First-principles data

According to MACE-MPA-0 (machine-learned potential), AlGaAs2 [R3m] (-2.4% biaxial strain in (0001), no Poisson relaxation) has an E(ε) − E(0) of 16.54 meV/atom and a direction-averaged in-plane stress σip (positive for tension) of -4.947 GPa.
According to rev-vdW-DF2, WMo3Se2Te6 [P3m1] (+4.5% biaxial strain in the (0001) plane, other dimensions held) has an E(ε) − E(0) of 46.62 meV/atom and a direction-averaged in-plane stress σip (positive for tension) of 6.396 GPa.
According to PET-MAD-S 1.6+D3(BJ) (machine-learned potential), MgS [P63mc] (-1.5% biaxial strain in the (11-20) plane) has an E(ε) − E(0) of 2.642 meV/atom and a direction-averaged in-plane stress σip (positive for tension) of -1.201 GPa.
According to LDA, PbGeO3 (lead metagermanate) [Cm] (+2% axial strain along [100] at fixed cross-section) has an E(ε) − E(0) of 0.431 meV/atom and a uniaxial stress (tension positive) of 0.874 GPa.
At the Tersoff (force field) level, B3 zinc monoxide (-1.5% biaxial strain parallel to (110)) shows an E(ε) − E(0) of 1.799 meV/atom and a direction-averaged in-plane stress σip (positive for tension) of -1.110 GPa.
According to PET-MAD-S 1.6 (machine-learned potential), Ga7PAs6 [R3m] (-1.2% biaxial strain in the (0001) plane) has an E(ε) − E(0) of 3.243 meV/atom and a direction-averaged in-plane stress σip (positive for tension) of -1.935 GPa.
At the MACE-MPA-0 (machine-learned potential) level, SnSi4Ge11 [Pm] (+2% biaxial strain parallel to (010)) shows an E(ε) − E(0) of 8.334 meV/atom and a direction-averaged in-plane stress σip (positive for tension) of 2.772 GPa.
According to PET-OMat-S+D3(BJ) (machine-learned potential), Al2GaSc3N6 [Amm2] (+1.2% biaxial strain parallel to (100)) has an E(ε) − E(0) of 3.766 meV/atom and a direction-averaged in-plane stress σip (positive for tension) of 4.118 GPa.
At the CHGNet 0.3.0+D3(BJ) (machine-learned potential) level, SnTiBa2O6 [P4/mmm] (-0.5% biaxial strain parallel to (001)) shows an E(ε) − E(0) of 0.631 meV/atom and a direction-averaged in-plane stress σip (positive for tension) of -1.453 GPa.
At the r2SCAN level, MoP (molybdenum monophosphide) [P63/mmc] (-1.5% [1-100] uniaxial strain) shows an E(ε) − E(0) of 3.038 meV/atom and a uniaxial stress (tension positive) of -4.507 GPa.
At the SevenNet-l3i5+D3(BJ) (machine-learned potential) level, W2SeTe3 [P3m1] (-2.4% biaxial strain parallel to (0001)) shows an E(ε) − E(0) of 14.06 meV/atom and a direction-averaged in-plane stress σip (positive for tension) of -4.133 GPa.
At the PBE+D3(BJ) level, Se5Te [C2] (+3% biaxial strain parallel to (010)) shows an E(ε) − E(0) of 9.614 meV/atom and a direction-averaged in-plane stress σip (positive for tension) of 1.960 GPa.
According to PET-MAD-S 1.6 (machine-learned potential), Al2CuAgNi2 [Amm2] (+3.6% biaxial strain parallel to (001)) has an E(ε) − E(0) of 27.80 meV/atom and a direction-averaged in-plane stress σip (positive for tension) of 7.584 GPa.
At the PET-OMat-S (machine-learned potential) level, Fe7CuC2 [P4/mmm] (-1.5% biaxial strain in (001), no Poisson relaxation) shows an E(ε) − E(0) of 8.035 meV/atom and a direction-averaged in-plane stress σip (positive for tension) of -8.396 GPa.
According to LDA, ScGe2SbSe5 [P3m1] (-1.5% [1-100] uniaxial strain) has an E(ε) − E(0) of 1.360 meV/atom and a uniaxial stress (tension positive) of -1.270 GPa.
At the SevenNet-l3i5 (machine-learned potential) level, cubic perovskite barium titanium oxide (-0.8% [110] uniaxial strain) shows an E(ε) − E(0) of 0.671 meV/atom and a uniaxial stress (tension positive) of -2.057 GPa.